Ca$_2$MgSi$_3$ (#58) by PBEsol → formation energy -0.5 eV/atom
ReIr3 (P63/mmc) by r2SCAN → formation energy -0.1 eV/atom
La$_2$Rh$_4$Pb$_3$ (#64) by r2SCAN+rVV10 → formation energy -0.6 eV/atom
Ca3V2O8 (C2/m) by r2SCAN → formation energy -3.1 eV/atom [experiment: Ca3V2O8 (R3c): formation enthalpy -3782.5 kJ/mol (298 K)]
Ca5Bi2I4 (P2/m) by r2SCAN+rVV10 → formation energy -1.5 eV/atom
YNiIn2 (Cmcm) by r2SCAN → formation energy -0.5 eV/atom
ordered Sn$_{0.125}$Ge$_{0.875}$ (#121) by HSE06 → formation energy 0.0 eV/atom
PdPt$_2$Ag$_{12}$Au$_{21}$ (#2) by r2SCAN → formation energy -0.1 eV/atom
Mg$_2$Al (#70) by r2SCAN → formation energy 0.0 eV/atom
NdNiAl (#189) by r2SCAN → formation energy -0.5 eV/atom
AgBS$_2$ (#122) by r2SCAN → formation energy -0.3 eV/atom
RbGaGe$_4$Se$_{10}$ (#82) by r2SCAN+rVV10 → formation energy -0.5 eV/atom
SrCa$_5$W$_2$O$_{12}$ (#146) by HSE06 → formation energy -2.8 eV/atom
Ag$_2$In$_2$SF$_6$ (#227) by r2SCAN → formation energy -2.0 eV/atom
NiAuZn (#99) by r2SCAN+rVV10 → formation energy -0.1 eV/atom
CsNa$_4$Ca$_2$Lu$_9$O$_{18}$ (#12) by r2SCAN → formation energy -3.2 eV/atom